NiZr4N5 (#87) was studied in DFT (r2SCAN), where its heat of formation equals -1.53 eV atom⁻¹. Within DFT-PBEsol, Mg2CoAl (#194) (constrained to the Mg2PtAl lattice) is found to have a density of electronic states g(E) within roughly 0.2 eV on either side of the Fermi level of 0.842 states/eV per atom, a shear modulus (VRH average) of 30.18 GPa, a Hill Young's modulus EH of 77.05 GPa, an elastic tensor component C11 of 103.7 GPa, an elastic tensor component C12 of 49.83 GPa and an elastic tensor component C13 of 35.54 GPa. Hg2CdO3 (#36) (constrained to the Hg2ZnO3 lattice) was studied in hybrid DFT (HSE06), where its calculated direct gap Eg,dir equals 0.926 eV. In3Al2Sb3As2 (Cm) (-1% biaxial strain in the (001) plane) was studied in r2SCAN-L, where its calculated E_gap equals 0.43 eV. Within DFT-PBEsol, Ta5Al (#65) (+2.25% [010] uniaxial strain) is found to have a density of electronic states g(E) within roughly 0.2 eV on either side of the Fermi level of 0.951 states/eV per atom, an energy relative to the unstrained structure of 4.490 meV atom⁻¹ and a uniaxial stress (tension positive) of 3.872 GPa. Within BLYP, RbNaCdTe2 (Cm) (remark: doubtful: it includes the strain energy of another functional's geometry) is found to have a relative energy vs. I-4m2 ordering of 14.63 meV atom⁻¹. Within hybrid DFT (HSE06), NbRu5Ge4 (P4/mmm) (on the lattice of NbRu5Si4) is found to have a calculated E_gap of 0.00 eV. Within r2SCAN+rVV10, NiO2 (#186) is found to have a calculated E_gap of 1.29 eV.